| Compound | Space group | Functional | Formation energy [eV per atom] | measured |
|---|---|---|---|---|
| ordered Zr0.875Ti0.125 | P-6m2, no. 187 | r²SCAN | 0.04 | - |
| ordered AuI0.5Br0.5 | P-42_1m, no. 113 | r²SCAN+rVV10 | -0.07 | - |
| calcium scandium arsenide Ca3ScAs3 | R3c, no. 161 | r²SCAN | -1.44 | - |
| tritellurium dichloride (Te3Cl2) | P2_1/c, no. 14 | r²SCAN+rVV10 | -0.42 | formation enthalpy -154.14 kJ/mol (298.15 K, e.m.f.) |
| NaRh2As2 | I4/mmm | r²SCAN | -0.62 | - |
| lithium beryllium phosphate (LiBePO4) | P2_1/c, no. 14 | r²SCAN | -2.69 | - |
| thallium gold fluoride TlAuF6 | R-3m, no. 166 | HSE | -1.24 | - |
| Na4CoO4 | P-1 | r²SCAN | -1.52 | - |
| RbAu | Pm-3m | GGA-PBEsol | -0.10 | - |
| tantalum orthoborate (TaBO4) | I4_1/amd, no. 141 | r²SCAN+rVV10 | -2.99 | - |
| CrO2 | C2/m | r²SCAN+U | -2.04 | CrO2 (TiO2 type): formation enthalpy -598 kJ/mol |
| Na2H2S3O10F2 | P2/c, no. 13 | r²SCAN+rVV10 | -1.66 | - |